Computed values

the gas-phase reaction Hf(OiPr)4 + H2S → Hf(OiPr)3(SH) + iPrOH by transition-state theory on r2SCAN-D4//PBE0-D3(BJ) (remark: not checked against measurements; the saddle lies below the separated products; the barrier from the reactants' complex may be much higher) => log10 of the pseudo-first-order rate constant in s⁻¹ at 100 Pa of co-reactant and 200 °C 1.1, log10 of the pseudo-first-order rate constant in s⁻¹ at 100 Pa of co-reactant and 300 °C 1.1, log10 of the pseudo-first-order rate constant in s⁻¹ at 100 Pa of co-reactant and 400 °C 1.1
reaction Mo((CH3)3CN)2(N(CH3)2)2(NH2)* → Mo((CH3)3CN)2(N(CH3)2)2(NH)* + H* on Mo/N-terminated β-Mo2N(001) by harmonic transition-state theory on RPBE//rev-vdW-DF2 => 200 °C forward rate constant, log10(k/s⁻¹) 5.9, 300 °C forward rate constant, log10(k/s⁻¹) 7.4, 400 °C forward rate constant, log10(k/s⁻¹) 8.4, base-10 logarithm of the per-site reverse rate constant in s⁻¹ at 300 °C and unit coverages 2.0
CHCOH adsorbed on Co(0001) by RPBE//rev-vdW-DF2 (remark: the same calculation in rev-vdW-DF2 missed its lab check) => adsorption energy (negative values indicate binding) -2.35 eV, formation energy relative to CH$_4$(g), H$_2$O(g) and H$_2$(g) 3.29 eV
aqueous conversion of [HfF(OH)(H2O)5]²⁺ (distorted pentagonal bipyramidal, singlet) to [HfF(OH)(H2O)6]²⁺ (dodecahedral, singlet), stoichiometry completed with H₂O(l) by LC-ωPBE-D3(BJ)/SMD//B3LYP-D4 with no outer waters (remark: not checked against measurements) => ΔG° at 25 °C 11.3 kJ mol⁻¹
Lu/Ta co-substituted ZrO$_2$ (monoclinic, P21/c) with cation fractions of 3.12% and 3.12%, respectively, fully relaxed, single Zr$_{30}$LuTaO$_{64}$ SQS by r2SCAN+rVV10 (remark: not checked against measurements) => bulk modulus K (VRH) 167 GPa, Hill shear modulus, G$_H$ 93 GPa
shorted metal-ferroelectric-metal structure of Pca2_1 Hf$_{0.5}$Zr$_{0.5}$O$_2$(001) with W(110) as top and bottom electrodes, 8 cation planes thick, ordered alloy, bcc W strained to fit the film, abrupt single-domain model, polarization counted from cubic fluorite, with Ti in place of all the outermost cations at its top interface, polarized toward the top interface by TASK on r2SCAN+rVV10 geometries (remark: the same calculation in HSE06 missed its lab check) => Φ$_n$ (P pointing away from the interface) 2.02 eV, electron SBH at the interface on the head side of the polarization vector 2.41 eV, Φ$_p$ (P pointing away from the interface) 3.33 eV, hole barrier height for polarization directed toward the interface 2.94 eV
amorphous In-Ga-Zn oxide (In:Ga:Zn = 1:2:1), Zn atom (bonded to 4 O at 1.91 to 2.20 Å), defect-free, quenched sample 2 by r²SCAN (remark: such values missed their lab check; a learned potential made the glass) => C_Q(⁶⁷Zn) 28.5 MHz, quadrupole asymmetry parameter η 0.58
one Mn atom on free-standing pristine monolayer 1T-HfSe2, where it lands by r2SCAN+rVV10 (remark: this method missed its lab check) => distance from the sheet's mid-plane 2.29 angstrom